Li2PbGeS3Se (Cm), (010) surface, 9.2 Å film | DFT-PBEsol | EA 3.14 eV
monoclinic RuSeTe (100) (#14), 12.3-Å-thick slab | DFT-HSE06 | EA 3.70 eV
orthorhombic Zn3Cd2S4Se (100) (#44), 7.9-Å-thick slab | DFT-r2SCAN | EA 3.81 eV
Hf2Zr2TiSe10 (Cm), sheet, 1 layer | r2SCAN+D3(BJ) | EA 5.34 eV
monoclinic RhSbS3 (#11), atomically thin sheet, 3 layers thick | HISS | EA 4.53 eV
orthorhombic HgSe (100) (#59), 8.7-Å-thick slab | DFT (LDA) | EA 4.88 eV
Sr2Sn, (001) film, about 10 Å thick | HISS | EA 2.19 eV
rhombohedral Zn2CdS3 (11-20) (#160), 7.8-Å-thick slab | BLYP | EA 3.22 eV